Compound & Space group & System & Theory & Result \\
\hline
monoclinic Hf2Zr2C3 & C2/c & (010) surface & r2SCAN meta-GGA & surface formation energy 2.4 J/m2 \\
tetragonal Zn4Se3S & I-42m & - & HSE06 hybrid DFT & calculated electronic band gap 2.7 eV \\
tetragonal ScIn3S6 & I4_1/amd & temperature: 300 & Boltzmann equation in r²SCAN & average lattice thermal conductivity at 300 K from the Boltzmann transport equation with r2SCAN 2.24 W/(m·K); ⟨Γ/ω⟩ (phonon BTE, r2SCAN, 300 K) 2.67 %; off-diagonal share of the lattice thermal conductivity at 300 K from r2SCAN Boltzmann transport 13.25 % \\
orthorhombic Sc3Cu4Si4 & Immm & - & Meep, on r²SCAN & wire-grid extinction ratio (ER) at λ = 365 nm 30.8 dB; WGP transmission T (λ = 365 nm) 66 % \\
AlB2 & P6/mmm & - & DFT (PBEsol) & electron-phonon resistivity at 300 K 4 micro-ohm cm \\
orthorhombic Ba2Sc2O5 & Pbam & temperature: 300, carriers: electrons, doping: 19 & r2SCAN meta-GGA & P-wave modulus M as provided to AMSET 180 GPa \\
rhombohedral CeSnPN & R-3m & - & r²SCAN+rVV10 & mean atomic volume 21 Å3/atom \\
double perovskite Sr2CuTeO6 & - & start: r²SCAN & G₀W₀@r²SCAN & r2SCAN+G0W0 band gap 2.39 eV; smallest same-spin direct gap from G0W0 on top of r²SCAN 2.65 eV; CBM spin splitting (G0W0, r²SCAN starting point) 0.00 eV; spin splitting ΔE_VBM (G₀W₀/r²SCAN) 0.00 eV \\
Ba2HgI6 & P21/c & - & r²SCAN+rVV10 & mean atomic volume 41 Å3/atom \\
quaternary Heusler MnCoNiSn & F-43m & - & r²SCAN, quasi-harmonic to first order & mean linear thermal expansion coefficient at 300 K from r2SCAN 10.9 ×10⁻⁶ K⁻¹; mean αL (r²SCAN, 300–1000 K) 11.3 ×10⁻⁶ K⁻¹; Grüneisen γ (300 K, r²SCAN) 1.74; constant-volume thermal pressure coefficient at 300 K from the r2SCAN functional 4.92 MPa/K \\
tetragonal Sr4Nb3O10 & I4/mmm & double counting: following, kelvin: 600 & r²SCAN+DMFT at 600 K, paramagnetic & DMFT spectral gap in the paramagnetic state 0.0 eV; DMFT mass enhancement 1.25 \\
Bi2O3 & Pccn & wavelength: 589 & HSE06 hybrid DFT & n(589 nm, HSE06) 2.18; birefringence at 589 nm from the HSE06 band structure 0.118 \\